DFT results

crystal; symmetry; method; ΔEf [eV/atom]
K3NbO4; P2/c; r2SCAN+rVV10; -2.37
SmPd5Ag2; I4/mmm; r²SCAN; -0.46
Ba₃SnS; #62; HSEsol; -1.34
ScTi₄N₄; #87; r²SCAN; -1.82
Se2S; C2; r²SCAN; 0.02
Co₃Mn₁₀N₁₃; #160; r²SCAN; -0.41
TiNb₄W₂Zn; #99; r²SCAN; -0.04
La3Sc2Al3O12; Ia-3d; HSE; -3.51
SmSbS3; Pnma; HSE06+D3; -1.31
Ta₂CrCo₂₀B₆; #225; r²SCAN; -0.20
KInGe₃Si₂; #36; r²SCAN; -0.06
Mg₃SnBr₃; #221; GGA-PBEsol; -0.75